Crystal  Case  Functional  Remark  Result
aminated monoclinic HfO2(001), with 3.8 bridging NH2 and 3.8 bridging OH per nm²  C atom (in C4F5; bonded to 2 F and C; C-F 1.32 to 1.33 Å, C-C 1.34 Å) of reacted hexafluorobutadiene (split into C4F5 (on O) and F (on Hf)), coverage 0.95 per nm²  r2SCAN ΔSCF on r2SCAN+rVV10 geometries  its lab check passed, but had no case like this; the surface is metastable, as it has a lower form; other products may be lower  C 1s core-level binding energy (CLBE, from the surface's pre-adsorption vacuum level, aligned to one measured peak) 293.19 eV
a-SiO2 (4.1 OH/nm²)  band of the C-C stretch of CH3 bonded to C (mixed with the rock of CH3 bonded to C; N-C stretch of CH3 bonded to N; the higher in wavenumber of 2 such; one mode per cell) at the reacting site after the step (O)2Hf(NEtMe)2* + H2O → (O)2Hf(NEtMe)(OH)* + HNEtMe (earlier: Hf(NEtMe)4 binds at O-H and loses NEtMe as HNEtMe, then the grafted group loses NEtMe as HNEtMe to another O-H), 1.5 nm² supercell  rev-vdW-DF2  one small patch, and a learned potential made the glass; the product may have lower forms  average length of the bonds undergoing the stretching vibration 1.529 Å